DFT results

ZnLi3Fe8Ge4 (I4/mmm) was studied in DFT (LDA), where its net magnetic moment μ equals 0.86 μ_B/atom.

AlFe5Mn2 (I4/mmm) was studied in LDA (VWN), where its net magnetic moment μ equals 1.14 μ_B/atom.

Within HSEsol, Ag3Ti2 (I4/mmm) is found to have a net magnetic moment μ of 0.45 μ_B/atom.

Within GAM, Cs2MnF2I4 (I4/mmm) is found to have a net magnetic moment μ of 0.35 μ_B/atom.

Within HISS, Ni2Fe7 (P-3m1) (under biaxial strain of +3.6% in the (0001) plane, other dimensions fixed) (remark: doubtful: the cells may be in different spin or electronic states, so their differences needn't come from the stated change) is found to have a net magnetic moment μ of 2.47 μ_B/atom.

Within HSEsol, Pd6MnTa (P-6m2) is found to have a net magnetic moment μ of 0.57 μ_B/atom.

Ni2Pt4PdMnFe4 (P4mm) was studied in HSE12s, where its net magnetic moment μ equals 1.74 μ_B/atom.

AgFe4Hf (F-43m) was studied in DFT-PBEsol, where its net magnetic moment μ equals 1.08 μ_B/atom.